Computed values

## Li4Sn [R-3m]
DFT-PBEsol results
calculated band-gap energy: 0.0 eV

## Sr₂Lu₆O₁₁ [C2/m, No. 12]
DFT-HSE06 results
calculated band-gap energy: 5.3 eV

## BaGaSiH [P3m1, No. 156]
DD-RSH-CAM with spin-orbit coupling results
calculated band-gap energy: 0.9 eV

## V₃Re₃BeSi₂ [P-62m, No. 189]
DFT-r2SCAN results
calculated band-gap energy: 0.0 eV

## MgMnS₂ [C2/c, No. 15]
DFT-HSE06 results
calculated band-gap energy: 3.0 eV

## Rb₂K₄Te₃ [I4/mmm, No. 139]
DFT-HSE06 results
calculated band-gap energy: 2.8 eV

## UTaN2 [P63/mmc]
DFT-r2SCAN results
calculated band-gap energy: 0.0 eV

## ZrB2 [I41/amd]
DFT-PBE results
calculated band-gap energy: 0.0 eV

## Pb₂YF₇ [C2/c, No. 15]
DD-RSH-CAM with spin-orbit coupling results
calculated band-gap energy: 7.2 eV

## RaGa₂Cl₈ [I-4, No. 82]
DFT-HSE06 results
calculated band-gap energy: 5.6 eV

## Si₉P₄H₁₈ [R3, No. 146]
DFT-r2SCAN results
calculated band-gap energy: 4.4 eV

## Hg₃Xe [P6₃/mmc, No. 194]
HSE06+D3 results
calculated band-gap energy: 1.7 eV